Simulation summary

Formula, Case, Theory, Remark, Result
(100) silicon with a 2×1 dimer reconstruction and every dimer atom singly F-terminated, "etch step (*Si)2(*SiF)SiF + HF(g) → (*Si)2SiF2 + *SiHF (HF breaking the Si-Si dimer bond; doped with As; As in place of a subsurface Si, two bonds from the site), lateral cell size: 1.18 nm²", RPBE//r2SCAN+rVV10, "not checked against measurements; a state is metallic, and so sensitive to the k-mesh", pre-reaction adsorption energy (negative = favorable) -0.01 eV
(0001)-oriented β-Si3N4 covered by NH2 and NH species at respective areal densities of 6.0 and 6.0 per nm², "etch step (*N)2(*NH)SiH + HF(g) → (*N)2(*NH)SiF + H2(g) (HF replacing H), lateral cell size: 1.50 nm²", rev-vdW-DF2//r2SCAN+rVV10, not checked against measurements, pre-reaction adsorption energy (negative = favorable) -0.56 eV; energy of the separated products relative to the separated reactants -1.50 eV; energy of reaction from infinitely separated reactants to surface-bound products prior to desorption -1.56 eV; E_des of the gaseous product 0.06 eV